First-principles data

crystal	symmetry	method	states at the Fermi level [per eV per atom]
Sc3CNS	P-3m1	r2SCAN meta-GGA	0.27
MgRh2Bi4	R-3m	r²SCAN+rVV10	0.45
TiTa2Rh	P4mm	r2SCAN meta-GGA	0.56
Pd6GaGe	I-42m	r2SCAN meta-GGA	0.42